Simulation summary

DFT (r2SCAN) run on ordered In₀.₅Ga₀.₅N (I4̄2d, tetragonal) finished: constant-volume specific heat (Cv, 298 K) = 0.348 kJ/(kg K)
DFT (r2SCAN) run on In₂Sc₄O₉ (P3̄c1, trigonal) finished: constant-volume specific heat (Cv, 298 K) = 0.524 kJ/(kg K)
DFT (r2SCAN) run on ScVCo2Sb2 (Pmn21) finished: constant-volume specific heat (Cv, 298 K) = 0.300 kJ/(kg K)
r2SCAN+U run on Cr3BO6 (Pnma) finished: constant-volume specific heat (Cv, 298 K) = 0.603 kJ/(kg K)